DFT results

Within DFT (PBEsol), a (11-20)-oriented surface of AgYOSe [R-3m] (thickness t = 5.9 Å) (remark: doubtful: the cells may differ in a second way, such as a distortion that only some of them made, so their differences needn't come from the stated change) is found to have a conduction band minimum below the vacuum level of 3.35 eV.